{"formula": "C15 Be2Cu", "xc": "RPBE", "volume [Å³/atom]": 9.2}